{"compound": "IrNi2Ge", "space_group": "P4/mmm", "system": "neutral Ge vacancy, 32-atom cell", "method": "r2SCAN", "near-EF spin polarization [%]": -21.12, "maximum spin magnetic moment on a single atom [μB]": 0.502}